We ran PBEsol + dilute-defect thermodynamics with r2SCAN vibrations on Al on Hf's site in HfAl (space group Cmcm) (remark: not checked against measurements) and found that its log₁₀ of the thermal-equilibrium defect concentration per lattice site at 400 °C at exact stoichiometry is -8.3, its lg cd at thermal equilibrium, 400 °C, +0.2 at.% Al off stoichiometry, cd per lattice site is -2.7 and its lg cd at thermal equilibrium, 400 °C, +0.2 at.% Hf off stoichiometry, cd per lattice site is -14.0.